We ran PBEsol against the same mixture on GaHf11N12 (space group #187) (compare: mixture) and found that its formation energy with respect to competing phases (PBEsol) is 54 meV/atom.